When the (11-20) surface of PtAuAg2 (space group R-3m) (7.0 Å film) is calculated with optB88-vdW (remark: doubtful: it includes the strain energy of another functional's geometry), the surface energy is 1.52 J/m².
When the TaWCo4(10-10) surface (space group P63mc, hexagonal) (8.1 Å thick layer) is calculated with PET-OMat-S (machine-learned potential), the surface energy is 2.68 J/m².
When the Sr2Cu(100) surface (space group I4/mcm, tetragonal) (11.4 Å thick layer) is calculated with HSE (remark: doubtful: it includes the strain energy of another functional's geometry), the surface energy is 0.36 J/m².
When the YIr4Ge6(100) surface (space group I-42m, tetragonal) (9.9 Å thick layer) is calculated with GGA-PBEsol, the surface energy is 1.95 J/m².